crystal & space group & system & theory & remark & E_form [eV] \\
\hline
GeSSe & P3m1 & neutral S-on-Se antisite (site 1 of 2), 24-atom cell, from the pure elements & PBE+D3 & - & -0.3 \\
orthorhombic NbMo₃S₈ & Pmm2 & neutral point defect V_S (site 2 of 4), 24-atom cell, chemical potentials of the pure elements & r²SCAN & doubtful: it includes the strain energy of another functional's geometry & 3.2 \\
pyrite-type PdAs₂ & - & neutral point defect Oᵢ, supercell of 24 atoms, under palladium-rich conditions & GGA-PBE & doubtful: it includes the strain energy of another functional's geometry & 1.0 \\
trigonal Nb₂W₂Se₅Te₃ & P3m1 & neutral point defect V_Se (site 3 of 5), 36-atom cell, chemical potentials of the pure elements & rev-vdW-DF2 & - & 3.5 \\
monoclinic CsH₂PO₄ & P2₁/m & neutral point defect V_Cs, 32-atom cell, chemical potentials of the pure elements & SevenNet-l3i5+D3(BJ) (machine-learned potential) & - & 5.1 \\
rhombohedral KH₃F₄ & R3̄c & neutral point defect V_F (next to 1 H), 32-atom cell, chemical potentials of the pure elements & GGA-PBE & - & 5.8 \\
monoclinic Ta₅NbN₆ & Pm & neutral point defect V_N (site 6 of 6), 24-atom cell, chemical potentials of the pure elements & r2SCAN+rVV10 & - & 3.8 \\
monoclinic CdZn₄S₄Te & Cm & neutral point defect Te_S (site 4 of 4), 30-atom cell, chemical potentials of the pure elements & GGA-PBEsol & doubtful: it includes the strain energy of another functional's geometry & 0.5 \\